Calculated properties

LaGaSi (space group Pmmm); hybrid DFT (HSE06); calculated VBM–CBM gap 0.00 eV
orthorhombic LaYO3 (space group Pnma); hybrid DFT (HSE06); calculated VBM–CBM gap 6.33 eV
CaSiTeO6 (space group P-6c2), +4.5% axial strain along [0001] at fixed cross-section; revM06; calculated VBM–CBM gap 7.41 eV
Ca2Fe2Ge2C (space group C2/m); DFT (r2SCAN); calculated VBM–CBM gap 0.00 eV
BeAu2SiTe4 (space group I-4), fixed BeAg2SiTe4 cell; revPBE0; calculated VBM–CBM gap 1.50 eV
CdHfN2 (space group R-3m), under biaxial strain of -1.6% in the (0001) plane; HSE12; calculated VBM–CBM gap 3.23 eV
FrCsPb2F6 (space group Fm-3m); DFT-PBEsol; calculated VBM–CBM gap 2.64 eV
ScGe2TaO6 (space group Amm2); sX-LDA; calculated VBM–CBM gap 3.62 eV
Ru3As2 (space group P-3m1); hybrid DFT (HSE06); calculated VBM–CBM gap 0.00 eV
SiGeO4 (space group P1), at 4 GPa; DFT (r2SCAN); calculated VBM–CBM gap 5.28 eV
hexagonal WSi2, (10-10)-plane biaxial strain: +2%, cell clamped out of plane; hybrid DFT (HSE06); calculated VBM–CBM gap 0.35 eV; vs measured: WSi2 (hexagonal, P6222): band gap 0.4 eV (film, resistivity vs temperature)
GaFeN8 (space group P-1); DFT (LDA); calculated VBM–CBM gap 0.00 eV
HfSn3O8 (space group Pm); hybrid DFT (HSE06); calculated VBM–CBM gap 3.94 eV
HfTi2C3 (space group P3m1); DFT-PBEsol; calculated VBM–CBM gap 0.29 eV
C15 ZrCo2 (space group Fd-3m); TM; calculated VBM–CBM gap 0.00 eV
rock salt LiCl (space group Fm-3m); DFT (LDA); calculated VBM–CBM gap 6.51 eV; vs measured: band gap 9.4 eV (rock salt, mostly low-temperature values)
ordered Cs0.5Rb0.5LiHgTe2 (space group Cmm2); hybrid DFT (HSE06); calculated VBM–CBM gap 2.37 eV
BSi2As (space group I-42d); DFT (LDA); calculated VBM–CBM gap 0.00 eV
NbCuB (space group P-62m); hybrid DFT (HSE06); calculated VBM–CBM gap 0.00 eV
CsLiMnTe2 (space group I-4m2), (001)-plane biaxial strain: +1.6%, cell clamped out of plane; GW (G0W0@r2SCAN) (remark: not the ground state); calculated VBM–CBM gap 2.91 eV
Ir2MgGa (space group Fm-3m); hybrid DFT (HSE06); calculated VBM–CBM gap 0.00 eV
Pd8Te (space group I4/mmm), +2% [001] uniaxial strain; hybrid DFT (HSE06); calculated VBM–CBM gap 0.00 eV
MgSiO3 post-perovskite (space group Cmcm); hybrid DFT (HSE06); calculated VBM–CBM gap 7.04 eV; vs measured: MgSiO3 (enstatite, Pbca): band gap 8.8 eV (300 K, normal-incidence specular reflectance)
Ba4Zn (space group I4/m); optB88-vdW; calculated VBM–CBM gap 0.00 eV
Sn2GePb5 (space group Pm), under biaxial strain of +1.5% in the (001) plane; hybrid DFT (HSE06); calculated VBM–CBM gap 0.00 eV
ZnSn5 (space group Cmmm); WC; calculated VBM–CBM gap 0.00 eV
HfNb2Se5Te (space group Cm); hybrid DFT (HSE06); calculated VBM–CBM gap 0.00 eV
Ca2ZnO3 (space group C2/m); vdW-DF-cx; calculated VBM–CBM gap 3.16 eV
Li2AgCl3 (space group Immm); DFT-PBEsol; calculated VBM–CBM gap 2.37 eV
NaLaSn2O6 (space group R3), fixed NaLaTi2O6 cell; MS1; calculated VBM–CBM gap 3.80 eV
RbMgSb (space group P4/nmm), pressure: 1.5 GPa; TASK; calculated VBM–CBM gap 2.55 eV
WAl (space group P4/nmm); HSE12s+SOC; calculated VBM–CBM gap 0.00 eV